According to ωB97M-V//r2SCAN+rVV10, the reaction O-H* + Ru(tmm)(CO)3 → O-Ru(CO)3(tmm·H)* (Ru(tmm)(CO)3 = tricarbonyl(trimethylenemethane)ruthenium) at a full inhibitor layer of butanethiol (bound by BuSH + OH* → C4H9S* + H2O; 3.3 per nm²) on amorphous HfO2 with 6.7 OH per nm² (1.19 nm² cell) (remark: not checked against measurements; from a constrained structure, not a true saddle; one patch of a glass that a learned potential made; the true top may be higher) has a TS energy relative to separated reactants of 1.93 eV, a barrier height measured from the adsorbed state of 2.72 eV and a transition-state energy difference between the inhibited and uninhibited surfaces (inhibited − uninhibited, each at its best site) of 1.38 eV.

According to r²SCAN, AlN in the wurtzite structure ((0001) layer under equibiaxial strain of +3%, domain-wall-free polarity inversion through the h-BN-like layered structure) has a spontaneous polarisation along c, taken as half the switched charge of 120.8 μC cm⁻².

According to LDA, wurtzite-type Ga₀.₇₅Sc₀.₂₅N containing O at 12.5% of anion sites and charge-balancing cation vacancies at 4.17% of cation sites (stress-free, one Ga₃₄Sc₁₂N₄₂O₆ SQS, most favourable unconstrained ferroelectric reversal path identified in a cell of 48 f.u.) (remark: not checked against measurements) has a barrier height for polarization switching of 82.4 meV per formula unit.

At the optB88-vdW//rev-vdW-DF2 level, TiI adsorbed on Si/Ti-terminated Ti5Si3(0001) (remark: the same calculation in rev-vdW-DF2 missed its lab check; some starts fell apart, so it may be short-lived) shows a formation energy E_f with respect to solid titanium and gaseous HI and H₂ of -2.58 eV.

According to r2SCAN+rVV10, the reaction [C4H9S]* + Ru(C6H6)(chd) → [C4H9S]Ru(C6H6)* + chd (Ru(C6H6)(chd) = (benzene)(1,3-cyclohexadiene)ruthenium) at a full inhibitor layer of butanethiol (bound by BuSH → C4H9S* + ½ H2; 5.7 per nm²) on bare Ru(0001) (1.57 nm² cell) (remark: not checked against measurements; from a constrained structure, not a true saddle) has a TS energy relative to separated reactants of 6.46 eV and a barrier height measured from the adsorbed state of 7.01 eV.

At the PBEsol + Boltzmann transport with a constant mean free path level, LaPd₂Sb₂ in P4/nmm (r2SCAN-optimized geometry) (remark: the same calculation in r2SCAN missed its lab check) shows an ordinary RH at 295 K (H ∥ a, low-field limit, negative if electron-like) of 2.89 ×10⁻¹⁰ m³/C, a low-field ordinary Hall coefficient RH at 295 K for B ∥ c of -1.68 ×10⁻¹⁰ m³/C and an orientation-averaged normal Hall coefficient at 295 K (low field, negative for n-type conduction) of 1.37 ×10⁻¹⁰ m³/C.

At the HSE06 level, interstitial H near the interface of SiO2 on Si0.75Ge0.25(001) strained to Si (3.9 Å into the Si0.75Ge0.25 from interface 2, bonded to 2 Si at charge +1, bonded to 1 Si at charge -1) (remark: one site in one model; this method missed its lab check) shows a Hubbard U of the defect level, U_eff, with q = 0 as the middle charge state of -0.21 eV.

According to HSE06, N on O's site next to N on O's site in α-Al2O3 in R-3c (charge +1, spin 1/2, about C1 symmetry, nucleus: N with 1 N at 1.42 Å and 3 Al at 1.86 to 2.01 Å, part of the defect, 1.42 Å from the atom with the most spin) (remark: the sign means little, as η is near 1) has a ¹⁴N quadrupole coupling constant e²qQ/h of -5.09 MHz and an EFG asymmetry (Vxx − Vyy)/Vzz of 0.97.

At the optB88-vdW//rev-vdW-DF2 level, CHCCH(ads) → CHC(ads) + CH(ads) on mixed-terminated (N/Ti) TiN(100) (remark: not checked against measurements) shows a reaction energy for separately adsorbed reactants and products of 1.30 eV.

According to ωB97M-V//PBE0-D3(BJ), the gas-phase reaction BiH2(NiPr2) → BiH3 + iPrN=CMe2 (remark: not checked against measurements) has an enthalpy change of the reaction at 298 K of 31.7 kJ/mol, a ΔG (298 K, 1 bar) of -20 kJ/mol, a ΔG (500 K, 1 bar) of -54 kJ/mol and a ΔG (700 K, 1 bar) of -89 kJ/mol.

According to rev-vdW-DF2//r2SCAN+rVV10, the reaction Sc(PMe3)* + 3 F* → Sc vacancy + ScF3(PMe3)(g) at a top Sc atom (originally bonded to 5 F) on ScF₃(100) at its fivefold site (periodic surface cell, 1.62 nm² in area) (remark: not checked against measurements; the vacancy's form may be peculiar to r2SCAN+rVV10) has a desorption energy (E_des) of the etch product of 5.26 eV.

According to r2SCAN+rVV10, polar o-Hf₀.₅Zr₀.₅O₂ with 3.12% of the cations replaced by Mg and 1.56% of the O sites left vacant as compensation ((001) film, -2% biaxial strain, Zr₁₆Hf₁₅MgO₆₃ SQS cell, single domain, axis 1 = long axis, axis 3 ∥ P (fluorite reference)) (remark: not checked against measurements) has a C11 of 440 GPa, a C22 of 400 GPa, a C33 of 422 GPa, a C23 of 152 GPa, a C13 of 140 GPa and a C12 of 198 GPa.

According to DD-PBE0, interstitial O in amorphous In-Zn oxide (In:Zn = 2:1) (at a site where it rests at charge 0 as a peroxide ion, with O bonded to In at 2.07 Å, In at 2.37 Å, and O bonded to Zn at 2.02 Å, In at 2.26 Å, In at 2.28 Å) (remark: a learned potential made the glass; not checked against measurements, and a related check on crystals missed; one site in one model; includes a lasting rearrangement of the glass) has a charge-state transition level (0/2−) under the CBM of 1.10 eV and a charge-state transition level (0/2−) referenced to the VBM of 1.42 eV.

According to ωB97M-V//r2SCAN+rVV10, the reaction H(g) + H* → H2(g) (abstraction by a radical) at a surface Ga atom on GaN(0001) with adsorbed H (H adatoms at 0.75 per surface atom, 1.05 nm² cell) (remark: r2SCAN+rVV10 missed its lab check on barriers; no saddle was found) has an effective energy barrier including the desorption step (largest climb from any state to any later state) of 0.26 eV.

According to CCSD(T) with measured sublimation enthalpies and rev-vdW-DF2's formation energy of the solid, the reaction 2 TaCl5(g) + 11 Al(CH3)3(g) → Ta2Al(s) + 10 Al(CH3)2Cl(g) + 13 CH3(g) has a reaction enthalpy at 298 K of 15.98 eV.

At the r²SCAN level, an O atom (bonded to 2 In and 1 Ga; 3.22 Å from the defect) at an O vacancy (charge 0; the missing O was bonded to 2 In and 1 Ga; nearest metals Ga at 1.7 Å, In at 1.9 Å, In at 2.7 Å, In at 3.5 Å and In at 3.6 Å) in a-InGaZnO₄ (remark: not checked against measurements; a learned potential made the glass; with the core hole its sign may differ) shows an initial-state O 1s core-level binding energy shift relative to the O average in the defect-free film of -0.36 eV and an O 1s binding energy shift in the initial-state approximation, relative to the same atom without the defect of -0.21 eV.

At the DD-PBE0 level, F on O's site in amorphous Ga2O3 (Fermi level at the conduction band minimum, against ½F2 and ½O2) (remark: a learned potential made the glass; not checked against measurements) shows a formation energy spread (1σ) over sites at charge +1 of 0.40 eV and a formation energy spread (1σ) over sites at charge -1 of 0.35 eV.

At the optB88-vdW//rev-vdW-DF2 level, CH₂OH* dissociation to CHOH* + H* at the (0001) surface of cobalt (remark: the same calculation in rev-vdW-DF2 missed its lab check) shows an Ea from the adsorbed reactant of 0.50 eV.

At the r2SCAN+rVV10 on rev-vdW-DF2 geometries level, an ordered monolayer of the phosphonic acid C8H19O3P (R-PO(OH)2 → RPO3H* + ½ H2, R = octyl) on pristine Mo(110) (remark: this kind of calculation missed its lab check) shows a molecular areal density of lowest energy per molecule (candidates 3.58, 4.09 and 4.77) of 4.77 molecules/nm².

According to optB88-vdW//rev-vdW-DF2, splitting of chemisorbed SiBr₃I into adsorbed SiBr₂I and a bromine adatom on Si-terminated NbSi₂(101̄2) (remark: not checked against measurements) has a reaction energy for separately adsorbed reactants and products of -1.48 eV.

According to ωB97M-V//ωB97X-D3(BJ), gas-phase negative ion formation via e⁻ + GeF₂(OH) → GeF(OH)⁻ + F (remark: not checked against measurements) has an Eth (thermochemical, 0 K) of 2.52 eV.

According to HSE06 on r2SCAN geometries, an O atom (bonded to 2 In and 1 Ga; 1.71 Å from the defect) at interstitial H (charge +1; as a hydroxyl; nearest metals In at 2.3 Å, Ga at 2.6 Å, In at 2.6 Å, In at 2.7 Å and Ga at 2.9 Å) in amorphous mixed oxide of indium, gallium and zinc in the atomic proportions 2:2:1 (remark: such values missed their lab check; a learned potential made the glass; the sign means little, as η is near 1) has a ¹⁷O quadrupole coupling C_Q (eQV_zz/h) of 4.78 MHz.

At the HSE06 on r2SCAN+rVV10 geometries level, a parallel bilayer of WSe2 in AbA BcB stacking (at -4% biaxial strain, sites lettered from the bottom, anions in capitals) (remark: not checked against measurements) shows an Ev(K) vs. top-surface vacuum level of -5.354 eV, a fraction of the VBM state localized on layer 1 from the bottom of 0.00 %, a fraction of the VBM state localized on layer 2 from the bottom of 100 %, a vacuum-aligned CBM at fractional position 0.53 along Γ→K (top-side vacuum reference) of -3.562 eV, a layer-resolved CBM weight (layer 1, numbered bottom to top) of 55 % and a layer-resolved CBM weight (layer 2, numbered bottom to top) of 45 %.

At the harmonic transition-state theory on RPBE//rev-vdW-DF2 level, Ta(HI)(NH)I₄* → Ta(NH)I₄* + HI* on the N-terminated ε-TaN(101̄1) surface (remark: a reactant or product has no intact minimum; further bonds break past the saddle) shows a log10 of the site-normalized backward rate constant in s⁻¹ at unit coverages, 300 °C of -12.8.